Calculated properties

At the BSE on r2SCAN level, hexagonal (SF3)(BF4) [P63mc] shows a S K-edge linear dichroism of 2.14 Mb and a redshift of the first sulfur K-edge peak from the conduction band onset by the Bethe-Salpeter equation of 7.9 eV.
According to DFT-r2SCAN, the (001) surface of Cu2CdSiTeS3 [Cm] has a γ_surf of 0.31 J/m^2.
At the r2SCAN+rVV10 level, Cs7LiPb8 [Pa-3] shows a density ρ of 5.66 g/cm^3, an energy relative to competing phases of 11 meV per atom and an atomisation energy per atom of 2.39 eV atom⁻¹.
At the r2SCAN+rVV10 level, CuCdPtO4 [P2/m] shows a heat of formation of -0.70 eV atom⁻¹.